Computed values

Within Boltzmann equation in PET-MAD, on a structure that the potential relaxed and DFT didn't, CaBrCl (Pmn2_1) (temperature: 300) is found to have a share of the lattice thermal conductivity that is tunnelling between modes at 300 K by the Boltzmann equation in a learned potential of 11 %, a share of the heat-carrying phonons' scattering that is by four-phonon collisions at 300 K by the Boltzmann equation in a learned potential of 22 % and a free path beyond which half of the heat is carried at 300 K by the Boltzmann equation in a learned potential of 6.4 nm. Within DFT (r2SCAN), TlBiTe2 (R-3m) is found to have an electron effective mass of 0.16 electron masses. Within a learned potential, which relaxed it where DFT didn't, Na3Sn (Immm) is found to have a volume, as a learned potential alone relaxes it of 27.22 Å³ per atom, a formation energy, as a learned potential alone relaxes it of -0.166 eV per atom and an energy above rivals, as a learned potential alone relaxes it of 34 meV per atom. HfNiSn half-Heusler was studied in DFT (r2SCAN), where its electronic permittivity by r2SCAN equals 18.32.